Calculated properties

surface reaction CH₂NCCH* → CHCN* + CH₂* on θ-phase CuAl₂(101) (Al/Cu termination) by harmonic transition-state theory on rev-vdW-DF2 (remark: this method missed its lab check on barriers) → log10 of the forward rate constant in s⁻¹ at 200 °C 2.8, log10 of the forward rate constant in s⁻¹ at 300 °C 4.7, log10 of the forward rate constant in s⁻¹ at 400 °C 6.0, common logarithm of the rate constant of the back reaction in s⁻¹ per site, at 300 °C and unit coverages -0.9, base-10 logarithm of the reactive sticking coefficient at 300 °C 0.0
CH₃CH(CH₃)OH* → CH₃CH(CH₃)O* + H* on Ru(0001) precovered with 5.9 CH₃/nm², simulation cell of 1.02 nm² in the surface plane by harmonic transition-state theory on r2SCAN+rVV10//rev-vdW-DF2 (remark: the same calculation in rev-vdW-DF2 missed its lab check on clean surfaces' barriers; any barrier to entering the layer is left out; may be too fast, as any rise to the separated fragments isn't counted) → log10(reaction probability per collision from the gas) at 300 °C, site blocking by the layer ignored -1.8